DFT results

With r²SCAN+U, we obtain for YCrSnO6 in Cc a magnetic ordering (Curie) temperature of 65 K, a MFA critical temperature Tc of 84 K, a Weiss temperature of 84 K, a magnon bandwidth W of 63 meV, a Dsw of 202 meV Å² and an Aex of 0.73 pJ/m. With r2SCAN meta-GGA, we obtain for ScTi2 in P-62m an enthalpy of formation of 0.08 eV per atom.